Crystal, Symmetry, Case, Functional, Remark, Result
NiS (11-20)/RbLuS2 (10-14) interface, -, -, r²SCAN+rVV10, -, shortest distance across 2.20 Å; interface dipole 1.41 eV
"MgSe2 (110)/cubic GaN (110) heterointerface, fit 2", -, -, r²SCAN+rVV10 with HSE06 band edges, -, valence offset (film less substrate) 1.12 eV; conduction offset (film less substrate) 0.785 eV
Na/In2AsP (110) interface, -, -, DFT (r2SCAN), -, interface energy -0.888 J/m²
HfO2 (010) (Pbca)/SrO (100) interface, -, -, r²SCAN+rVV10, -, work of separation 1.57 J/m²; shortest distance across 2.01 Å; interface dipole 3.36 eV
cubic pyrochlore bismuth pyrotitanate, -, (210) surface plane, DFT (r2SCAN), perhaps lowered by a distortion, surface energy 0.75 J/m²
RhIr, No. 166, -, DFT (r2SCAN), -, bulk modulus 333 GPa
TbHg (110)/Mg3Nb6O11 (11-20) interface, -, -, r²SCAN+rVV10, -, shortest distance across 2.13 Å; interface dipole 0.220 eV
RbNdSe2 (10-14)/AgInTe2 (110) heterointerface, -, -, r²SCAN+rVV10 with HSE06 band edges, 4f levels left out, valence offset (film less substrate) -0.503 eV; conduction offset (film less substrate) 1.21 eV
"β-(In0.25Ga0.75)2O3/β-(In0.125Ga0.875)2O3 interface, (001) orientation, at the in-plane lattice constant of β-(In0.25Ga0.75)2O3", -, -, a dielectric-dependent hybrid with spin–orbit coupling, this method failed a lab check: barrier for holes, hole barrier from the first layer into the second 0.0283 eV
t-ZrO2 (101)/CaMg2As2 (0001) heterointerface, -, -, r²SCAN+rVV10 with HSE06 band edges, -, valence offset (film less substrate) -3.73 eV; conduction offset (film less substrate) 0.121 eV
WSe2 (0001)/Ar (111) heterointerface, -, -, r²SCAN+rVV10 with HSE06 band edges, -, valence offset (film less substrate) 6.06 eV; conduction offset (film less substrate) -2.94 eV
Fm-3m Mg2Ge(110) on F-43m AlSb(110), -, -, r²SCAN+rVV10 with HSE06 band edges, -, valence offset (film less substrate) 0.459 eV; conduction offset (film less substrate) -0.674 eV